{"compound": "m-hafnium(IV) oxide", "system": "(Sc_Hf + Ta_Hf) complex, charge +1, spin 1/2, about C1 symmetry, nucleus: O with 3 Hf at 2.04 to 2.18 Å, 2.72 Å from the atom with the most spin", "method": "r2SCAN on HSE06 geometries", "remark": "in a test radical the isotropic part was over 25% off the all-electron value", "¹⁷O isotropic hyperfine coupling constant [MHz]": -13.0, "anisotropic ¹⁷O hyperfine coupling constant b (A∥ = a + 2b) [MHz]": -11.7}
{"compound": "monoclinic ZrO2", "space_group": "P21/c", "system": "Al on Zr's site next to Al on Zr's site, charge -1, spin 1/2, about C1 symmetry, nucleus: O with 1 Al at 1.84 Å and 2 Zr at 2.19 to 2.23 Å, 2.4 Å from the atom with the most spin", "method": "DFT-HSE06", "remark": "this charge is never the stable one", "¹⁷O isotropic hyperfine coupling constant [MHz]": -40.7, "anisotropic ¹⁷O hyperfine coupling constant b (A∥ = a + 2b) [MHz]": -29.4, "CQ(¹⁷O) [MHz]": -2.60, "ηQ": 0.57, "Voronoi atomic spin population ρ [electrons]": 0.173, "s contribution to the site's PAW-sphere spin magnetisation [electrons]": 0.006}
{"compound": "theta-Al2O3", "space_group": "C2/m", "system": "Ga on Al's site next to a vacancy of O, charge -1, spin 1/2, on the Al site with 4 O at a mean 1.77 Å and the O site with 3 Al at a mean 1.79 Å, about C1 symmetry, nucleus: O with 4 Al at 1.79 to 2.03 Å, 2.03 Å from the atom with the most spin", "method": "PBEsol on HSE06 geometries", "¹⁷O isotropic hyperfine coupling constant [MHz]": -70.5, "anisotropic ¹⁷O hyperfine coupling constant b (A∥ = a + 2b) [MHz]": -4.86, "CQ(¹⁷O) [MHz]": -1.14, "Voronoi atomic spin population ρ [electrons]": 0.051}
{"compound": "rutile titanium(IV) oxide", "system": "Rh_Ti defect, charge +1, spin 1, about Cs symmetry, nucleus: O with 1 Rh at 1.96 Å and 2 Ti at 1.96 to 2.00 Å, 1.96 Å from the atom with the most spin, mean of 4 alike", "method": "DFT-HSE06", "¹⁷O isotropic hyperfine coupling constant [MHz]": -4.51, "anisotropic ¹⁷O hyperfine coupling constant b (A∥ = a + 2b) [MHz]": -7.93, "CQ(¹⁷O) [MHz]": -5.30, "ηQ": 0.20, "Voronoi atomic spin population ρ [electrons]": 0.081, "s contribution to the site's PAW-sphere spin magnetisation [electrons]": 0.002}
{"compound": "α-quartz silicon(IV) oxide", "system": "(Ge_Si + Li_i) complex, charge 0, spin 1/2, about C1 symmetry, nucleus: O with 1 Si at 1.61 Å, 1 Li at 1.87 Å and 1 Ge at 1.88 Å, 1.88 Å from the atom with the most spin", "method": "PBEsol on HSE06 geometries", "remark": "this charge is never the stable one", "¹⁷O isotropic hyperfine coupling constant [MHz]": -32.2, "anisotropic ¹⁷O hyperfine coupling constant b (A∥ = a + 2b) [MHz]": -2.31, "CQ(¹⁷O) [MHz]": -5.45, "Voronoi atomic spin population ρ [electrons]": 0.016}
{"compound": "beta-gallium sesquioxide", "system": "(F_O + Li_Ga) complex, charge +2, spin 3/2, on the Ga site with 4 O at a mean 1.84 Å and the O site with 4 Ga at a mean 2.01 Å, about Cs symmetry, nucleus: O with 1 Li at 1.89 Å and 2 Ga at 1.89 to 2.02 Å, 2.99 Å from the atom with the most spin, mean of 2 alike", "method": "r2SCAN on HSE06 geometries", "remark": "the ground state is unsure; in a test radical the isotropic part was over 25% off the all-electron value", "¹⁷O isotropic hyperfine coupling constant [MHz]": -34.4, "anisotropic ¹⁷O hyperfine coupling constant b (A∥ = a + 2b) [MHz]": -38.6}
{"compound": "hafnium zirconate", "space_group": "Pc, No. 7", "system": "(Al_Zr + Ga_Hf) complex, polar orthorhombic phase, Hf and Zr in alternate (001) planes, charge -1, spin 1/2, about C1 symmetry, nucleus: O with 1 Zr at 2.02 Å and 2 Hf at 2.02 to 2.11 Å, 2.82 Å from the atom with the most spin", "method": "DFT-HSE06", "remark": "this charge is never the stable one", "¹⁷O isotropic hyperfine coupling constant [MHz]": -3.44, "anisotropic ¹⁷O hyperfine coupling constant b (A∥ = a + 2b) [MHz]": -2.98, "CQ(¹⁷O) [MHz]": -1.03, "ηQ": 0.83, "Voronoi atomic spin population ρ [electrons]": 0.015, "s contribution to the site's PAW-sphere spin magnetisation [electrons]": 0.001}
{"compound": "A-lanthanum sesquioxide", "system": "(Hf_La + V_La) complex, charge -1, spin 1/2, about C1 symmetry, nucleus: O with 1 Hf at 2.09 Å, 1 O at 2.20 Å and 2 La at 2.41 to 2.56 Å, part of the defect, 2.2 Å from the atom with the most spin", "method": "PBEsol on HSE06 geometries", "remark": "this charge is never the stable one; not fully relaxed", "¹⁷O isotropic hyperfine coupling constant [MHz]": -47.5, "anisotropic ¹⁷O hyperfine coupling constant b (A∥ = a + 2b) [MHz]": -66.4, "CQ(¹⁷O) [MHz]": -6.54, "Voronoi atomic spin population ρ [electrons]": 0.443}
{"compound": "h-boron nitride", "system": "(N_B + O_N) complex, at the measured lattice, charge 0, spin 1/2, about Cs symmetry, nucleus: O with 2 B at 1.37 Å, part of the defect, 2.3 Å from the atom with the most spin", "method": "DFT-HSE06", "¹⁷O isotropic hyperfine coupling constant [MHz]": -24.4, "anisotropic ¹⁷O hyperfine coupling constant b (A∥ = a + 2b) [MHz]": -4.38, "CQ(¹⁷O) [MHz]": 6.01, "ηQ": 0.88, "Voronoi atomic spin population ρ [electrons]": 0.024, "s contribution to the site's PAW-sphere spin magnetisation [electrons]": 0.003}
{"compound": "α-quartz germanium(IV) oxide", "space_group": "P3121, No. 152", "system": "Al_Ge defect, charge 0, spin 1/2, about C1 symmetry, nucleus: O with 1 Al at 1.70 Å and 1 Ge at 1.71 Å, 2.77 Å from the atom with the most spin", "method": "DFT-HSE06", "remark": "HSE06, which gave the structure, may spread the hole too far", "¹⁷O isotropic hyperfine coupling constant [MHz]": -1.58, "anisotropic ¹⁷O hyperfine coupling constant b (A∥ = a + 2b) [MHz]": -6.63, "CQ(¹⁷O) [MHz]": -5.95, "ηQ": 0.33, "Voronoi atomic spin population ρ [electrons]": 0.037, "s contribution to the site's PAW-sphere spin magnetisation [electrons]": 0.001}
{"compound": "zircon-type hafnium(IV) silicate", "system": "Mn_Hf defect, charge +1, spin 2, about Cs symmetry, nucleus: O with 1 Si at 1.64 Å, 1 Mn at 1.89 Å and 1 Hf at 2.19 Å, 1.89 Å from the atom with the most spin, mean of 2 alike", "method": "DFT-HSE06", "remark": "the ground state is unsure", "¹⁷O isotropic hyperfine coupling constant [MHz]": 1.40, "anisotropic ¹⁷O hyperfine coupling constant b (A∥ = a + 2b) [MHz]": 4.23, "Voronoi atomic spin population ρ [electrons]": -0.065, "s contribution to the site's PAW-sphere spin magnetisation [electrons]": -0.002, "p-orbital spin population in the atom's PAW sphere [electrons]": -0.067}
{"compound": "periclase (magnesium monoxide)", "system": "(B_Mg + N_O) complex, charge +1, spin 1/2, about Cs symmetry, nucleus: O with 6 Mg at 2.00 to 2.14 Å, 3.18 Å from the atom with the most spin, mean of 2 alike", "method": "DFT-HSE06", "remark": "this charge is never the stable one", "¹⁷O isotropic hyperfine coupling constant [MHz]": 0.20, "anisotropic ¹⁷O hyperfine coupling constant b (A∥ = a + 2b) [MHz]": -0.84, "CQ(¹⁷O) [MHz]": -0.35, "ηQ": 0.49, "Voronoi atomic spin population ρ [electrons]": 0.003, "p-orbital spin population in the atom's PAW sphere [electrons]": 0.003}